Calculated properties

Compound, System, Theory, Remark, Result
normal Hf–O bond near the HfO2/Si interface on the (001) face, "1.7 Å into the amorphous HfO2 from interface 1, the upper (001) face of Si against HfO2, total charge 0, reaction: among the atoms of Hf-O + H2O, a step that breaks Si-O, Hf-O and O-H and forms Si-O, Si-O and O-H", hybrid DFT (HSE06), "one path at one site in one model; a more direct path may be much lower; more than one step, with one saddle converged; not checked against measurements", saddle-point energy relative to the neutral site and H2O at infinite separation 1.94 eV
a single Pb adatom on monolayer MoSe2, -, transition-state theory on r²SCAN+rVV10, "this method missed its lab check on barriers; the prefactor is assumed, and may be tenfold off; only a scale, as the barrier is under 3 kT", hop frequency per pathway in the easiest direction at 400 °C 8.3e+11 s⁻¹
amorphous Ga-Zn oxide (Ga:Zn = 2:1), "Ga atom (bonded to 4 O at 1.79 to 1.90 Å), defect-free, quenched sample 4", r²SCAN with semicore states, such values missed their lab check; a learned potential made the glass, ⁷¹Ga NMR quadrupolar coupling parameter C_Q -26.1 MHz
"SiO2(101) (α-cristobalite, 4.9 single silanols/nm²)", "reaction O-WF3(OH)2* + H2O → O-WF2(OH)3* + HF (co-reactant's ligand exchange; following O-H* + WF6 → O-WF5* + HF and then O-WF5* + H2O → O-WF4(OH)* + HF and then O-WF4(OH)* + H2O → O-WF3(OH)2* + HF; the grafted W is bonded to one O of the surface), periodic cell with a 1.63 nm² cross section", r²SCAN+rVV10, -, "slab HOMO energy vs. vacuum after reaction (any gas-phase product removed) -8.02 eV; slab LUMO energy relative to vacuum after the reaction step (any gaseous product removed) -4.00 eV; reaction-induced change in the cell's outward surface dipole, with any gaseous byproduct removed, relative to the surface before the step 0.61 e Å"